Calculated properties

Q: What does LDA give for LiBi4Nb3O14 [C2/c]?
A: The calculated band gap is 2.9 eV.
Experiment gives it a band gap of 3.0 eV.

Q: What does TASK give for Ba3SSe2 [#71] (+4.5% shear deformation between [001] and [100]) (remark: doubtful)?
A: The electron effective mass is 0.43 m_e.